DFT results

At the r2SCAN meta-GGA level, TlCaHfF7 (No. 63) shows a magnetic moment per atom of 0.00 μ_B/atom.
According to r2SCAN meta-GGA, Dy2CdS4 (Fd-3m) (remark: 4f moments left out) has a magnetic moment per atom of 0.00 μ_B/atom.